Simulation summary

r2SCAN ΔSCF gives a pair made of substitutional antimony and a carbon interstitial in c-Si (charge +1, atom: Sb with 4 Si at 2.57 to 2.69 Å, part of the defect) (remark: such values missed their lab check, which had only other elements; one k-point can split like atoms by about 0.3 eV) a ΔEB(Sb 3d) relative to Sb_Si (q = +1) of -0.08 eV, an initial-state contribution to the Sb 3d core-level shift relative to substitutional Sb on the Si site in charge state +1 of -0.03 eV and a core-hole screening contribution to the Sb 3d binding-energy shift with respect to substitutional Sb_Si with charge +1 of -0.05 eV.